Relaxed structures from a DFT study of an O vacancy near the interface of GeO2 on Ge(001)

They can include metastable forms and reference structures, such as a clean host or a free molecule. Learned potentials proposed many of the starting structures, and made any amorphous part.

A periodic cell (Ge124H6O62, charge +1, net moment 1 μB), relaxed in r2SCAN:
192
Lattice="11.3532 0 0 0 11.3532 0 0.4811 -0.3806 28.5721" pbc="T T T"
Ge 5.357 6.473 0.031
O 5.155 4.68 0.063
H 4.346 9.345 0.097
O 5.847 0.488 0.573
O 3.136 2.805 0.775
O 8.561 8.267 0.755
H 11.186 5.39 0.951
Ge 2.063 7.433 1.272
Ge 9.771 9.488 1.266
Ge 7.196 1.319 1.364
Ge 1.967 1.631 1.431
Ge 4.294 3.971 1.456
Ge 3.875 9.183 1.523
Ge 7.351 7.205 1.561
Ge 10.292 4.416 1.71
Ge 0.19 8.395 2.621
Ge 2.994 5.622 2.713
Ge 3.033 11.182 2.723
Ge 8.645 11.182 2.668
Ge 5.879 2.754 2.834
Ge 0.252 2.716 2.851
Ge 5.752 8.44 2.928
Ge 8.613 5.641 2.957
Ge 10.071 1.262 4.129
Ge 1.5 9.872 4.146
Ge 4.46 1.25 4.184
Ge 1.609 4.233 4.221
Ge 10.174 7.055 4.212
Ge 7.204 9.915 4.224
Ge 7.231 4.149 4.299
Ge 4.409 6.922 4.266
Ge 3.029 2.732 5.572
Ge 8.696 2.703 5.609
Ge 2.951 8.423 5.575
Ge 8.671 8.462 5.579
Ge 0.111 11.246 5.614
Ge 5.843 -0.066 5.697
Ge 5.808 5.547 5.708
Ge 0.178 5.603 5.657
Ge 1.567 1.331 6.984
Ge 10.103 4.147 7.026
Ge 7.268 7.024 7.013
Ge 4.395 9.818 7.021
Ge 7.28 1.332 7.084
Ge 4.403 4.113 7.087
Ge 1.59 7.014 7.067
Ge 10.066 9.839 7.061
Ge 2.978 -0.093 8.407
Ge 0.173 2.735 8.442
Ge 8.672 5.586 8.414
Ge 5.835 8.414 8.445
Ge 8.671 -0.098 8.501
Ge 5.848 2.729 8.492
Ge 2.994 5.571 8.482
Ge 0.145 8.414 8.464
Ge 1.588 9.838 9.844
Ge 4.392 1.3 9.857
Ge 10.122 1.322 9.887
Ge 1.572 4.141 9.895
Ge 7.27 4.19 9.855
Ge 4.441 6.99 9.884
Ge 10.073 6.979 9.869
Ge 7.232 9.829 9.898
Ge 0.193 -0.122 11.282
Ge 5.772 -0.116 11.29
Ge 3.012 2.72 11.306
Ge 8.703 2.791 11.254
Ge 5.844 5.557 11.303
Ge 11.491 5.565 11.287
Ge 3.017 8.438 11.267
Ge 8.659 8.394 11.299
Ge 7.199 1.395 12.577
Ge 1.587 7.005 12.642
Ge 1.623 1.259 12.722
Ge 4.42 4.152 12.74
Ge 7.234 6.975 12.731
Ge 10.125 9.808 12.683
Ge 10.101 4.16 12.751
Ge 4.382 9.834 12.775
Ge 8.622 -0.037 13.886
Ge 5.849 2.721 14.148
Ge 11.568 2.685 14.089
Ge 2.965 5.601 14.09
Ge 11.58 8.382 14.125
Ge 8.676 5.602 14.165
Ge 5.784 8.37 14.153
Ge 2.99 -0.115 14.274
Ge 7.315 9.862 15.319
Ge 10.061 1.24 15.366
Ge 1.627 4.116 15.497
Ge 7.257 4.166 15.569
Ge 4.281 7.016 15.618
Ge 10.181 6.96 15.568
Ge 4.522 1.259 15.655
Ge 1.556 9.773 15.719
Ge 9.167 8.94 16.575
Ge 10.89 10.761 16.718
Ge 8.941 2.87 16.776
Ge 3.337 3.03 16.917
Ge 11.35 5.255 16.898
Ge 5.639 5.455 16.895
Ge 6.025 11.122 16.91
O 10.1 4.075 17.313
Ge 2.957 8.396 17.264
O 4.488 4.25 17.527
H 6.908 0.62 17.819
H 0.575 5.607 18.247
O 6.382 6.414 18.202
O 8.407 8.816 18.186
O 10.816 0.154 18.343
O 8.455 2.139 18.323
O 2.54 2.452 18.392
Ge 4.701 9.711 18.394
O 2.093 7.402 18.534
O 10.681 7.469 19.349
O 3.947 11.068 19.257
O 6.725 3.878 19.562
Ge 9.205 8.388 19.677
O 5.492 8.723 19.651
O 1.124 9.708 19.656
Ge 8.238 3.003 19.816
Ge 6.361 7.209 19.764
Ge 0.974 7.971 19.767
Ge 11.098 10.769 19.891
Ge 2.621 2.969 20.056
O 9.621 4 20.163
O 3.841 4.194 20.296
O 1.123 3.764 20.437
O 7.962 7.468 20.468
O 9.739 9.836 20.515
Ge 5.506 4.394 20.73
Ge 3.966 0.221 20.913
O 11.553 0.698 20.948
O 5.677 6.119 20.976
O 2.899 1.585 21.081
O 8.04 1.892 21.151
Ge 10.958 3.88 21.276
O 5.605 0.638 21.367
O 1.311 7.523 21.428
O 3.46 10.244 21.917
Ge 6.574 1.883 22.106
O 10.883 5.398 22.097
O 5.861 3.484 22.186
Ge 11.232 1.074 22.619
O 10.698 2.728 22.555
O 5.655 8.421 22.558
Ge 0.447 6.714 22.724
O 10.016 -0.01 23.188
Ge 4.39 9.493 23.178
O 10.469 7.59 23.512
O 3.311 2.903 23.608
O 7.7 6.436 23.63
O 1.256 0.95 23.697
O 6.984 1.491 23.745
Ge 6.091 7.153 23.711
O 4.651 6.11 23.91
O 1.674 6.229 23.89
H 3.886 3.541 24.048
O 3.2 8.6 24.1
O 5.009 10.784 24.191
Ge 9.24 6.789 24.491
Ge 3.175 6.907 24.518
Ge 6.564 0.057 24.634
Ge 2.053 2.219 24.593
O 7.926 10.304 24.604
Ge 9.521 -0.303 24.841
O 0.866 3.459 24.926
O 9.999 5.308 25.071
O 5.988 8.159 25.163
O 10.586 9.83 25.472
H 9.466 0.943 25.703
Ge 11.19 4.393 25.941
O 8.788 7.774 25.876
O 2.785 1.514 26.016
O 6.462 0.61 26.297
O 3.09 6.649 26.261
Ge 7.141 7.972 26.445
O 1.762 10.135 26.529
O 10.148 3.164 26.75
O 11.802 7.725 26.895
Ge 11.541 9.449 26.853
Ge 2.654 0.158 27.091
O 6.774 6.389 27.118
O 0.817 5.112 27.205
Ge 1.737 6.633 27.41
O 6.84 9.34 27.503
O 4.199 10.823 27.532
Ge 5.947 10.877 27.548
Ge 9.741 2.941 28.401
O 10.768 9.945 28.353
O 1.728 0.681 28.494
O 8.567 1.687 28.523

A periodic cell (Ge124H6O62, charge +1, net moment 1 μB), relaxed in r2SCAN:
192
Lattice="11.3532 0 0 0 11.3532 0 0.4811 -0.3806 28.5721" pbc="T T T"
H 4.349 9.215 0.049
O 5.08 4.82 0.126
O 5.842 0.402 0.62
O 3.195 2.833 0.81
O 8.596 8.227 0.775
H 11.075 5.465 0.979
Ge 2.005 7.411 1.246
Ge 7.161 1.367 1.33
Ge 9.773 9.48 1.278
Ge 1.972 1.665 1.377
Ge 4.305 4.031 1.513
Ge 10.127 4.378 1.494
Ge 3.84 9.15 1.47
Ge 7.433 7.139 1.638
Ge 0.19 8.388 2.646
Ge 8.628 11.215 2.628
Ge 0.169 2.773 2.7
Ge 2.949 5.645 2.731
Ge 3.036 11.181 2.671
Ge 5.89 2.771 2.872
Ge 5.725 8.38 2.851
Ge 8.738 5.632 3.036
Ge 10.091 1.279 4.067
Ge 1.523 9.877 4.126
Ge 7.196 9.883 4.145
Ge 4.458 1.244 4.161
Ge 1.55 4.199 4.158
Ge 7.267 4.177 4.308
Ge 4.405 6.914 4.265
Ge 10.213 7.062 4.273
Ge 3.007 2.73 5.535
Ge 8.721 2.695 5.596
Ge 2.966 8.427 5.574
Ge 8.676 8.48 5.572
Ge 0.121 11.261 5.579
Ge 5.816 5.547 5.711
Ge 0.212 5.591 5.677
Ge 5.855 11.261 5.657
Ge 1.57 1.333 6.967
Ge 7.292 1.317 7.048
Ge 10.116 4.143 7.022
Ge 7.277 7.032 7.003
Ge 4.41 9.821 7.011
Ge 10.072 9.862 7.039
Ge 4.397 4.105 7.059
Ge 1.616 7.009 7.067
Ge 2.987 -0.088 8.402
Ge 0.188 2.735 8.448
Ge 8.682 5.59 8.413
Ge 5.848 8.42 8.449
Ge 8.685 -0.089 8.502
Ge 5.855 2.722 8.467
Ge 3.018 5.569 8.49
Ge 0.152 8.421 8.451
Ge 4.404 1.304 9.847
Ge 7.274 4.185 9.84
Ge 1.599 9.84 9.835
Ge 10.134 1.327 9.887
Ge 1.587 4.145 9.895
Ge 4.459 6.991 9.885
Ge 10.087 6.987 9.861
Ge 7.249 9.835 9.894
Ge 0.207 -0.119 11.291
Ge 5.787 -0.109 11.294
Ge 3.027 2.724 11.317
Ge 8.715 2.799 11.26
Ge 5.864 5.558 11.311
Ge 11.508 5.575 11.296
Ge 3.028 8.439 11.275
Ge 8.675 8.399 11.309
Ge 7.22 1.397 12.578
Ge 1.637 1.263 12.728
Ge 4.439 4.155 12.745
Ge 1.605 7.008 12.656
Ge 7.252 6.979 12.736
Ge 10.146 9.808 12.691
Ge 10.117 4.169 12.754
Ge 4.397 9.838 12.774
Ge 8.638 -0.035 13.903
Ge 11.583 2.696 14.11
Ge 2.986 5.601 14.118
Ge 0.247 8.388 14.149
Ge 5.876 2.727 14.158
Ge 8.698 5.611 14.184
Ge 5.801 8.375 14.165
Ge 3.006 -0.111 14.284
Ge 7.33 9.865 15.335
Ge 10.071 1.251 15.379
Ge 1.643 4.121 15.526
Ge 4.551 1.258 15.65
Ge 7.276 4.177 15.581
Ge 4.298 7.033 15.636
Ge 10.196 6.97 15.59
Ge 1.573 9.79 15.735
Ge 9.184 8.955 16.604
Ge 10.905 10.783 16.745
Ge 8.949 2.874 16.811
Ge 6.043 -0.226 16.931
Ge 3.374 3.021 16.928
Ge 11.364 5.265 16.933
Ge 5.665 5.471 16.92
O 10.121 4.073 17.324
Ge 2.976 8.418 17.287
O 4.516 4.252 17.526
H 6.932 0.636 17.823
O 6.41 6.408 18.238
O 8.423 8.841 18.212
H 0.578 5.62 18.286
O 10.813 0.194 18.357
O 8.448 2.154 18.357
O 2.657 2.383 18.413
Ge 4.724 9.719 18.428
O 2.103 7.431 18.545
O 10.709 7.521 19.348
O 3.969 11.073 19.291
O 6.733 3.874 19.623
O 1.138 9.761 19.62
Ge 9.231 8.422 19.706
O 5.509 8.715 19.673
Ge 6.391 7.209 19.802
Ge 0.998 8.026 19.785
Ge 8.257 3.018 19.86
Ge 11.119 10.817 19.911
Ge 2.676 2.971 20.057
O 9.649 4.006 20.163
O 1.132 3.716 20.317
O 3.845 4.25 20.287
O 7.995 7.487 20.488
O 9.762 9.878 20.535
Ge 5.503 4.398 20.774
Ge 4.023 0.221 20.95
O 11.589 0.746 20.957
O 5.72 6.118 21.018
O 3.038 1.651 21.149
O 8.081 1.942 21.226
Ge 11.022 3.925 21.239
O 5.683 0.597 21.372
O 1.353 7.641 21.449
O 10.979 5.507 21.914
O 3.5 10.246 21.942
Ge 6.596 1.866 22.144
O 5.756 3.416 22.213
Ge 11.335 1.148 22.642
O 10.84 2.822 22.568
O 5.719 8.438 22.595
Ge 0.487 6.769 22.715
O 10.102 0.107 23.249
Ge 4.425 9.48 23.206
O 10.482 7.648 23.45
O 1.437 1 23.598
O 7.754 6.446 23.628
Ge 6.148 7.166 23.748
O 6.956 1.508 23.799
H 3.904 3.269 23.795
O 1.706 6.23 23.85
O 4.718 6.117 23.912
O 2.984 3.496 23.981
O 3.25 8.567 24.113
O 5.056 10.775 24.205
Ge 9.307 6.799 24.463
Ge 3.215 6.858 24.513
O 8.008 10.328 24.565
Ge 6.614 0.029 24.664
Ge 2.015 2.242 24.699
O 10.223 5.344 24.837
Ge 9.578 -0.247 24.884
O 6.084 8.146 25.217
O 0.546 2.981 25.262
O 10.611 9.844 25.491
H 9.488 0.964 25.79
O 2.974 1.385 25.89
O 8.866 7.681 25.924
Ge 11.062 4.322 25.983
O 6.54 0.535 26.341
O 3.09 6.632 26.251
Ge 7.217 7.894 26.507
O 1.805 10.083 26.524
O 9.761 3.444 26.761
O 11.793 7.693 26.87
Ge 11.576 9.424 26.856
Ge 2.75 0.093 27.036
O 0.831 5.05 27.124
O 6.749 6.316 27.111
Ge 1.714 6.574 27.36
O 4.266 10.706 27.487
O 6.941 9.272 27.559
Ge 6.011 10.79 27.579
Ge 8.976 3.491 28.324
O 1.838 0.693 28.411
O 10.829 9.904 28.375
O 8.395 1.819 28.534
Ge 7.128 5.246 28.461

A periodic cell (Ge124H6O62, charge +2), relaxed in r2SCAN:
192
Lattice="11.3532 0 0 0 11.3532 0 0.4811 -0.3806 28.5721" pbc="T T T"
Ge 5.279 6.517 0.02
O 5.117 4.715 0.074
H 4.322 9.364 0.066
O 5.851 0.484 0.572
O 3.132 2.803 0.783
O 8.546 8.29 0.752
H 11.2 5.381 0.955
Ge 2.08 7.41 1.245
Ge 7.201 1.316 1.349
Ge 9.78 9.483 1.252
Ge 1.965 1.622 1.424
Ge 4.287 3.972 1.456
Ge 7.339 7.194 1.514
Ge 3.875 9.162 1.492
Ge 10.293 4.415 1.709
Ge 0.2 8.381 2.613
Ge 2.984 5.614 2.727
Ge 3.042 11.172 2.712
Ge 8.65 11.181 2.664
Ge 0.247 2.71 2.847
Ge 5.884 2.752 2.827
Ge 8.61 5.66 2.943
Ge 5.745 8.43 2.908
Ge 10.073 1.257 4.124
Ge 1.505 9.867 4.128
Ge 4.464 1.245 4.166
Ge 1.602 4.221 4.222
Ge 10.182 7.054 4.207
Ge 7.204 9.901 4.197
Ge 7.238 4.149 4.283
Ge 4.412 6.92 4.255
Ge 3.032 2.726 5.573
Ge 8.693 2.701 5.606
Ge 2.949 8.426 5.577
Ge 8.669 8.457 5.575
Ge 0.113 11.241 5.61
Ge 5.842 -0.074 5.688
Ge 5.813 5.545 5.704
Ge 0.176 5.604 5.66
Ge 1.571 1.323 6.976
Ge 10.104 4.142 7.018
Ge 7.271 7.018 7.007
Ge 4.401 9.814 7.013
Ge 10.071 9.832 7.05
Ge 7.285 1.318 7.073
Ge 4.411 4.107 7.078
Ge 1.6 7.005 7.062
Ge 2.98 -0.094 8.412
Ge 0.172 2.73 8.443
Ge 8.678 5.582 8.417
Ge 5.838 8.408 8.448
Ge 8.675 -0.104 8.503
Ge 5.852 2.723 8.492
Ge 3.001 5.564 8.487
Ge 0.149 8.411 8.465
Ge 7.274 4.184 9.849
Ge 1.593 9.833 9.841
Ge 4.399 1.295 9.854
Ge 10.126 1.314 9.883
Ge 1.577 4.131 9.89
Ge 4.444 6.984 9.883
Ge 10.081 6.975 9.865
Ge 7.239 9.821 9.894
Ge 0.196 -0.126 11.291
Ge 5.78 -0.119 11.297
Ge 3.012 2.714 11.316
Ge 8.705 2.786 11.262
Ge 5.851 5.552 11.311
Ge 11.499 5.561 11.294
Ge 3.02 8.434 11.277
Ge 8.665 8.389 11.308
Ge 7.207 1.389 12.58
Ge 1.593 7.001 12.645
Ge 1.629 1.25 12.727
Ge 4.426 4.147 12.739
Ge 10.107 4.157 12.749
Ge 7.24 6.973 12.733
Ge 10.134 9.799 12.685
Ge 4.387 9.832 12.776
Ge 8.629 -0.044 13.899
Ge 11.574 2.686 14.103
Ge 2.974 5.598 14.104
Ge 11.586 8.375 14.14
Ge 5.853 2.717 14.161
Ge 8.681 5.598 14.177
Ge 5.79 8.368 14.165
Ge 2.995 -0.12 14.289
Ge 7.31 9.866 15.33
Ge 10.066 1.241 15.37
Ge 1.627 4.122 15.505
Ge 7.257 4.168 15.571
Ge 4.281 7.023 15.624
Ge 10.179 6.962 15.579
Ge 4.526 1.258 15.663
Ge 1.558 9.772 15.727
Ge 9.163 8.944 16.591
Ge 10.89 10.766 16.733
Ge 8.939 2.867 16.789
Ge 3.336 3.031 16.933
Ge 11.351 5.258 16.921
Ge 5.644 5.462 16.912
Ge 6.024 11.124 16.928
O 10.102 4.073 17.302
Ge 2.957 8.396 17.284
O 4.492 4.252 17.524
H 6.912 0.628 17.827
O 6.374 6.431 18.21
O 8.406 8.818 18.197
O 8.446 2.142 18.328
H 0.57 5.593 18.276
O 10.817 0.158 18.352
O 2.538 2.457 18.4
Ge 4.699 9.716 18.416
O 2.086 7.394 18.533
O 10.679 7.468 19.342
O 3.944 11.078 19.262
O 6.733 3.896 19.567
O 1.124 9.704 19.637
Ge 9.208 8.387 19.689
O 5.496 8.73 19.664
Ge 8.239 3.01 19.826
Ge 6.361 7.214 19.783
Ge 0.97 7.968 19.772
Ge 11.106 10.768 19.901
Ge 2.623 2.977 20.068
O 9.635 3.994 20.15
O 3.852 4.196 20.284
O 1.129 3.78 20.441
O 7.965 7.467 20.477
O 9.747 9.834 20.523
Ge 5.511 4.398 20.739
Ge 3.965 0.23 20.923
O 11.566 0.695 20.954
O 5.674 6.123 20.987
O 2.896 1.591 21.089
O 8.043 1.897 21.155
Ge 10.961 3.885 21.279
O 5.607 0.647 21.36
O 1.303 7.53 21.433
O 3.457 10.248 21.917
Ge 6.576 1.884 22.111
O 10.874 5.406 22.089
O 5.863 3.486 22.192
O 5.648 8.423 22.549
Ge 11.236 1.075 22.623
O 10.7 2.729 22.552
Ge 0.437 6.718 22.729
O 10.019 -0.01 23.188
Ge 4.387 9.495 23.179
O 10.458 7.594 23.513
O 3.312 2.912 23.605
O 7.693 6.436 23.623
O 1.26 0.953 23.701
O 6.987 1.492 23.747
Ge 6.085 7.154 23.7
O 4.645 6.11 23.9
O 1.664 6.234 23.893
H 3.895 3.541 24.047
O 3.195 8.602 24.097
O 5.007 10.79 24.187
Ge 9.229 6.789 24.489
Ge 3.172 6.907 24.509
Ge 6.563 0.057 24.633
Ge 2.056 2.227 24.589
O 7.924 10.304 24.604
Ge 9.52 -0.303 24.839
O 0.863 3.464 24.917
O 9.995 5.309 25.062
O 5.979 8.166 25.147
O 10.577 9.822 25.472
H 9.468 0.941 25.703
Ge 11.186 4.395 25.929
O 8.772 7.761 25.882
O 2.783 1.529 26.02
O 6.461 0.616 26.294
O 3.09 6.648 26.254
Ge 7.123 7.974 26.436
O 1.763 10.142 26.518
O 10.146 3.165 26.742
Ge 11.545 9.454 26.845
O 11.802 7.73 26.907
Ge 2.651 0.166 27.083
O 6.73 6.404 27.122
O 0.808 5.111 27.201
Ge 1.734 6.627 27.393
O 6.824 9.342 27.497
O 4.194 10.841 27.542
Ge 5.943 10.883 27.541
Ge 9.744 2.944 28.391
O 10.779 9.951 28.353
O 1.722 0.681 28.49
O 8.567 1.692 28.519

A periodic cell (Ge124H6O62, net moment 2 μB), relaxed in r2SCAN:
192
Lattice="11.3532 0 0 0 11.3532 0 0.4811 -0.3806 28.5721" pbc="T T T"
O 7.835 2.298 0.014
H 4.369 9.274 0.019
O 4.947 4.925 0.145
O 5.756 0.516 0.608
O 3.223 2.767 0.822
O 8.661 8.216 0.756
H 11.336 5.17 0.94
Ge 2.07 7.384 1.26
Ge 9.819 9.471 1.302
Ge 7.156 1.35 1.351
Ge 2.049 1.587 1.464
Ge 4.311 4.002 1.51
Ge 7.554 7.009 1.507
Ge 3.932 9.094 1.455
Ge 10.363 4.167 1.569
Ge 0.248 8.366 2.637
Ge 8.645 11.179 2.634
Ge 3.126 11.099 2.69
Ge 2.972 5.588 2.751
Ge 5.823 8.249 2.777
Ge 0.331 2.664 2.883
Ge 5.909 2.755 2.873
Ge 8.827 5.494 2.915
Ge 10.13 1.205 4.117
Ge 1.58 9.832 4.142
Ge 7.234 9.796 4.124
Ge 4.509 1.204 4.18
Ge 4.459 6.865 4.248
Ge 10.262 6.974 4.209
Ge 7.332 4.129 4.284
Ge 1.651 4.162 4.267
Ge 8.729 8.399 5.53
Ge 3.093 2.678 5.589
Ge 8.762 2.652 5.599
Ge 3.024 8.378 5.566
Ge 0.166 11.19 5.603
Ge 5.907 11.195 5.64
Ge 5.88 5.505 5.688
Ge 0.242 5.55 5.687
Ge 1.609 1.29 6.984
Ge 7.338 1.259 7.045
Ge 10.147 4.103 7.035
Ge 7.321 6.993 6.998
Ge 4.45 9.782 7.014
Ge 10.118 9.777 7.037
Ge 4.482 4.064 7.08
Ge 1.663 6.968 7.069
Ge 0.225 2.698 8.448
Ge 8.715 5.551 8.41
Ge 5.891 8.383 8.438
Ge 3.027 11.223 8.401
Ge 5.917 2.666 8.474
Ge 3.069 5.525 8.476
Ge 0.201 8.367 8.454
Ge 8.732 11.206 8.481
Ge 7.319 4.145 9.846
Ge 1.635 9.803 9.838
Ge 4.44 1.267 9.851
Ge 10.169 1.283 9.882
Ge 1.629 4.111 9.893
Ge 10.122 6.945 9.865
Ge 4.497 6.957 9.881
Ge 7.286 9.801 9.893
Ge 5.822 -0.142 11.287
Ge 3.063 2.692 11.308
Ge 8.755 2.76 11.252
Ge 0.19 5.538 11.286
Ge 5.896 5.521 11.296
Ge 3.065 8.407 11.264
Ge 8.709 8.368 11.297
Ge 0.242 11.2 11.28
Ge 7.243 1.377 12.577
Ge 1.629 6.988 12.647
Ge 1.665 1.235 12.724
Ge 4.465 4.135 12.742
Ge 10.151 4.136 12.75
Ge 7.279 6.949 12.726
Ge 10.168 9.789 12.686
Ge 4.426 9.809 12.772
Ge 8.662 -0.053 13.889
Ge 0.256 2.664 14.097
Ge 3.009 5.586 14.095
Ge 0.268 8.371 14.136
Ge 5.899 2.712 14.151
Ge 8.726 5.588 14.161
Ge 5.825 8.347 14.153
Ge 3.034 -0.136 14.275
Ge 7.353 9.844 15.32
Ge 10.088 1.235 15.38
Ge 1.666 4.104 15.501
Ge 4.566 1.249 15.647
Ge 7.301 4.169 15.575
Ge 4.309 7.014 15.632
Ge 10.216 6.951 15.577
Ge 1.586 9.771 15.735
Ge 9.205 8.938 16.587
Ge 10.921 10.769 16.741
Ge 8.977 2.876 16.797
Ge 3.384 3.019 16.909
Ge 11.392 5.251 16.902
Ge 5.678 5.46 16.901
Ge 6.065 11.118 16.905
O 10.164 4.054 17.338
Ge 2.981 8.402 17.289
O 4.541 4.232 17.522
H 6.955 0.613 17.811
H 0.625 5.634 18.241
O 6.403 6.425 18.219
O 8.43 8.839 18.195
O 10.813 0.191 18.357
O 8.451 2.177 18.35
O 2.607 2.434 18.396
Ge 4.72 9.739 18.398
O 2.129 7.438 18.593
O 3.959 -0.249 19.252
O 10.707 7.52 19.343
O 6.706 3.906 19.594
O 1.135 9.768 19.631
Ge 9.229 8.425 19.691
O 5.52 8.755 19.651
Ge 8.235 3.055 19.834
Ge 6.385 7.24 19.772
Ge 0.99 8.033 19.798
Ge 11.113 10.82 19.912
Ge 2.638 3.022 20.036
O 9.611 4.057 20.173
O 1.097 3.756 20.349
O 3.805 4.305 20.264
O 7.985 7.501 20.477
O 9.757 9.876 20.532
Ge 5.471 4.444 20.733
Ge 3.992 0.267 20.905
O 11.578 0.737 20.982
O 5.695 6.16 20.991
O 3.011 1.698 21.122
O 8.047 1.98 21.201
O 5.648 0.639 21.346
Ge 10.977 3.951 21.256
O 1.269 7.673 21.486
O 3.447 10.311 21.91
O 10.924 5.511 21.98
Ge 6.555 1.918 22.107
O 5.716 3.466 22.174
O 5.642 8.503 22.548
O 10.766 2.82 22.562
Ge 11.29 1.156 22.655
Ge 0.388 6.817 22.754
Ge 4.37 9.559 23.183
O 10.091 0.072 23.267
O 10.359 7.673 23.481
O 7.651 6.479 23.602
O 1.366 1.075 23.658
Ge 6.06 7.229 23.7
O 6.929 1.584 23.762
H 3.703 3.407 23.885
O 4.625 6.188 23.873
O 1.605 6.339 23.916
O 2.777 3.623 24.055
O 3.184 8.656 24.087
O 4.993 10.869 24.169
Ge 9.178 6.817 24.489
Ge 3.146 6.954 24.511
O 7.911 10.41 24.577
Ge 6.536 0.14 24.659
Ge 1.854 2.337 24.783
Ge 9.515 -0.255 24.89
O 10.107 5.37 24.86
O 5.989 8.236 25.146
O 11.697 2.99 25.375
O 10.409 9.774 25.578
H 9.484 0.979 25.777
O 2.855 1.548 25.986
O 8.659 7.568 25.997
Ge 10.963 4.432 26.059
O 3.1 6.751 26.25
O 6.401 0.722 26.305
O 1.639 10.307 26.398
Ge 7.033 8.033 26.518
O 0.475 7.774 26.911
Ge 11.526 9.486 26.873
Ge 2.658 0.194 27.066
O 9.67 3.783 27.055
O 0.881 5.122 27.052
Ge 1.746 6.635 27.383
O 6.943 9.526 27.421
O 4.179 10.765 27.437
O 6.298 6.768 27.457
Ge 5.918 10.959 27.555
Ge 9.984 2.457 28.226
Ge 6.981 5.259 28.166
O 10.84 9.965 28.416
O 1.798 0.673 28.515
